| Crystal | Space group | System | Functional | Remark | Result |
|---|---|---|---|---|---|
| Nb2GaP | R-3m | - | HSE12 | without LO-TO splitting | highest-frequency Γ mode without LO–TO splitting 442 cm-1 |
| Ga2Te3 | I41md | +0.75% biaxial strain in the (001) plane | PET-MAD-S 1.6 (machine-learned potential) | - | strain energy 0.727 meV/atom; mean in-plane stress σ_∥ (positive = tensile) 0.433 GPa |